Computed values

crystal; symmetry; system; theory; remark; result
Ta2O3(TeO3)2; P2_1/c, No. 14; fluorine on the oxygen site, site 4e at 0.28 0.07 0.91; r2SCAN with HSE06 band edges; further charges may be stable; "unpaired electrons (charge +1) 0.00; unpaired electrons (charge 0) 1; unpaired electrons (charge -1) 0.00"
Ta3N5; Cmcm, No. 63; tantalum self-interstitial; r2SCAN with HSE06 band edges; further charges may be stable; "unpaired electrons (charge +5) 0.00; unpaired electrons (charge +4) 1; unpaired electrons (charge +3) 0.00; unpaired electrons (charge +1) 0.00"
Hf2ON2; I4/mmm, No. 139; aluminum on the hafnium site; r2SCAN with HSE06 band edges; further charges may be stable; "unpaired electrons (charge 0) 1; unpaired electrons (charge -1) 0.00"
Ag3SbSe2S2; C2, No. 5; hydrogen interstitial; r2SCAN+rVV10 with HSE06 band edges; -; "unpaired electrons (charge +1) 0.00; unpaired electrons (charge 0) 1; unpaired electrons (charge -1) 0.00"
anhydrite (CaSO4); -; calcium monovacancy; r2SCAN with HSE06 band edges; further charges may be stable; "unpaired electrons (charge -1) 1; unpaired electrons (charge -2) 0.00"
TiSnO4; Cm, No. 8; oxygen monovacancy, site 2a at 0.12 0 0.78; r2SCAN with HSE06 band edges; further charges may be stable; "unpaired electrons (charge +2) 0.00; unpaired electrons (charge +1) 1"
scheelite LuVO4; -; nitrogen on the oxygen site; r2SCAN with HSE06 band edges; further charges may be stable; "unpaired electrons (charge +3) 0.00; unpaired electrons (charge +1) 0.00; unpaired electrons (charge 0) 1; unpaired electrons (charge -1) 0.00"
γ-TeO2; P2_12_12_1, No. 19; lithium interstitial; r2SCAN with HSE06 band edges; further charges may be stable; "unpaired electrons (charge +1) 0.00; unpaired electrons (charge 0) 1"
matlockite-type SrClF; P4/nmm; Sr vacancy; r2SCAN with HSE06 band edges; -; "unpaired electrons (charge +2) 0.00; unpaired electrons (charge +1) 1; unpaired electrons (charge 0) 0.00; unpaired electrons (charge -2) 0.00"
stannite-type Cu2ZnSnS4; -; tin monovacancy; r2SCAN with HSE06 band edges; -; "unpaired electrons (charge -1) 1; unpaired electrons (charge -2) 0.00"
LiAuF4; C2/c, No. 15; fluorine self-interstitial; r2SCAN with HSE06 band edges; -; "unpaired electrons (charge +1) 0.00; unpaired electrons (charge 0) 1; unpaired electrons (charge -1) 0.00"
Er2HfS5; Pnma, No. 62; cobalt on the hafnium site; r2SCAN with HSE06 band edges; -; "unpaired electrons (charge 0) 1; unpaired electrons (charge -1) 0.00; unpaired electrons (charge -2) 3"
O3-NaRhO2; R-3m; Rh vacancy; r2SCAN with HSE06 band edges; further charges may be stable; "unpaired electrons (charge 0) 3; unpaired electrons (charge -1) 2; unpaired electrons (charge -2) 1; unpaired electrons (charge -3) 0.00"
fergusonite LaNbO4; -; chlorine on the oxygen site, site 8f at 0.24 0.47 0.18; r2SCAN with HSE06 band edges; further charges may be stable; "unpaired electrons (charge +1) 0.00; unpaired electrons (charge 0) 1"
CaBi2O4; C2/m, No. 12; tin on the bismuth site; r2SCAN with HSE06 band edges; -; "unpaired electrons (charge +1) 0.00; unpaired electrons (charge 0) 1; unpaired electrons (charge -1) 0.00"
cubic GaAs; -; manganese interstitial; r2SCAN with HSE06 band edges; further charges may be stable; "unpaired electrons (charge +2) 5; unpaired electrons (charge +1) 4"
Bi7Ta3O18; P1; Cl on O's site, site 1a at 0.12 0.51 0.43; r2SCAN with HSE06 band edges; -; "unpaired electrons (charge +1) 0.00; unpaired electrons (charge 0) 1; unpaired electrons (charge -1) 0.00"
cubic SrTiO3; Pm-3m, No. 221; molybdenum on the strontium site; r2SCAN with HSE06 band edges; "further charges may be stable; The perfect crystal gains by a distortion that a defect or a carrier set off in another calculation, so it is probably unstable at 0 K, and these numbers are for the undistorted form"; "unpaired electrons (charge +4) 0.00; unpaired electrons (charge +3) 1; unpaired electrons (charge +2) 2"
Ca2ZnO3; Cmc2_1, No. 36; nitrogen on the oxygen site, site 4a at 0 0.37 0.05; r2SCAN with HSE06 band edges; -; "unpaired electrons (charge +3) 2; unpaired electrons (charge +2) 1; unpaired electrons (charge 0) 1; unpaired electrons (charge -1) 0.00"
ullmannite-type BiIrSe; -; bismuth monovacancy; r2SCAN with HSE06 band edges; -; "unpaired electrons (charge +1) 0.00; unpaired electrons (charge 0) 1; unpaired electrons (charge -1) 2"
MgAu2F8; P2_1/c, No. 14; fluorine self-interstitial; r2SCAN with HSE06 band edges; -; "unpaired electrons (charge +1) 0.00; unpaired electrons (charge 0) 1; unpaired electrons (charge -1) 0.00"
CaSnF6; Fm-3m; F vacancy; r2SCAN with HSE06 band edges; -; "unpaired electrons (charge +1) 0.00; unpaired electrons (charge 0) 1; unpaired electrons (charge -1) 0.00"
Y2Mo3O12; P-42_1m, No. 113; niobium on the molybdenum site, site 4e at 0.21 0.71 0.64; r2SCAN with HSE06 band edges; -; "unpaired electrons (charge +2) 1; unpaired electrons (charge +1) 0.00; unpaired electrons (charge 0) 1; unpaired electrons (charge -1) 0.00"
rhombohedral B4C; -; phosphorus on the carbon site, site 3a at 0 0 0; r2SCAN with HSE06 band edges; -; "unpaired electrons (charge +1) 0.00; unpaired electrons (charge 0) 1"
HfTiO4; P-1; Nb on Hf's site; r2SCAN with HSE06 band edges; -; "unpaired electrons (charge +1) 0.00; unpaired electrons (charge 0) 1; unpaired electrons (charge -1) 2"
Na2BeB2O5; C2/c, No. 15; beryllium-on-boron antisite defect; r2SCAN with HSE06 band edges; further charges may be stable; "unpaired electrons (charge 0) 1; unpaired electrons (charge -1) 0.00"
Ba2ZrS4; I4/mmm, No. 139; niobium on the zirconium site; r2SCAN+rVV10 with HSE06 band edges; "further charges may be stable; The perfect crystal gains by a distortion that a defect or a carrier set off in another calculation, so it is probably unstable at 0 K, and these numbers are for the undistorted form"; "unpaired electrons (charge +1) 0.00; unpaired electrons (charge 0) 1"
Li4GeO4; Cmcm, No. 63; oxygen monovacancy, site 8f at 0 0.2 0.51; r2SCAN with HSE06 band edges; further charges may be stable; "unpaired electrons (charge +2) 0.00; unpaired electrons (charge +1) 1; unpaired electrons (charge 0) 0.00"
AgBO2; Cc, No. 9; nitrogen on the oxygen site, site 4a at 0.08 0.04 0.29; r2SCAN with HSE06 band edges; further charges may be stable; "unpaired electrons (charge 0) 1; unpaired electrons (charge -1) 0.00"
AgIn5Se8; P-42m; Ag vacancy; r2SCAN+rVV10 with HSE06 band edges; further charges may be stable; "unpaired electrons (charge 0) 1; unpaired electrons (charge -1) 0.00"
Li7NbO6; R3, No. 146; titanium on the niobium site; r2SCAN with HSE06 band edges; The perfect crystal gains by a distortion that a defect or a carrier set off in another calculation, so it is probably unstable at 0 K, and these numbers are for the undistorted form; "unpaired electrons (charge +1) 2; unpaired electrons (charge 0) 1; unpaired electrons (charge -1) 0.00"
CuNbO3; P2_1/c, No. 14; titanium on the niobium site; r2SCAN with HSE06 band edges; "further charges may be stable; Its formation energy is below zero at every Fermi level, so either the crystal takes up this defect in bulk, or a competing phase that would limit it isn't listed"; "unpaired electrons (charge 0) 1; unpaired electrons (charge -1) 0.00"